DFT (PBEsol) gives orthorhombic ZrHf$_{2}$SiO$_{8}$ (No. 44) a calculated density of 7.424 g/cc, a ⟨d$_{NN}$⟩ of 1.911 angstrom, a cell length a of 6.580 angstrom, a unit-cell parameter b of 6.638 angstrom, a unit-cell parameter c of 6.189 angstrom and a ⟨d$_{NN}$⟩ (Zr site, 6-fold coordination) of 2.082 angstrom.